DFT results

| Crystal | Space group | Case | Theory | Result |
|---|---|---|---|---|
| Si4C | Imm2 | neutral Si vacancy (site 3 of 5), 30-atom cell | GFN1-xTB (tight binding) | mean density of states in a window of roughly ±0.4 eV centred on EF 0.086 states/eV per atom |
| tetragonal Cu₃AsS₄ | I4̄2m | Ga(As), 1-in-5 replacement | HSE12s | mean density of states in a window of roughly ±0.4 eV centred on EF 0.325 states/eV per atom |
| Mo2IrRh | Pmm2 | neutral Rh vacancy, 32-atom cell | HSE | mean density of states in a window of roughly ±0.4 eV centred on EF 0.632 states/eV per atom |
| hexagonal Pd₅Ba | P6/mmm | - | optB88-vdW | mean density of states in a window of roughly ±0.4 eV centred on EF 0.882 states/eV per atom |
| monoclinic Mo₃NbS₂Se₆ | Cm | Se(Mo)⁰ (site 1 of 3), 24 atoms per supercell | mBEEF | mean density of states in a window of roughly ±0.4 eV centred on EF 0.412 states/eV per atom |
| tetragonal Ag₂Au | I4/mmm | Ag(Au)⁰, 27 atoms per supercell | r2SCAN+SOC | mean density of states in a window of roughly ±0.4 eV centred on EF 0.270 states/eV per atom |
| cubic Laves phase Cr₂Hf | - | Vac(Hf)⁰, 24 atoms per supercell | WC | mean density of states in a window of roughly ±0.4 eV centred on EF 1.094 states/eV per atom |
| tetragonal Al₂Ag₂Co | I4mm | Ga(Al) (12-fold site), 1-in-10 replacement | r²SCAN | mean density of states in a window of roughly ±0.4 eV centred on EF 0.376 states/eV per atom; near-EF spin polarization -20.49 %; M_tot per cell 5.613 μ_B; largest on-site spin moment 1.252 μ_B |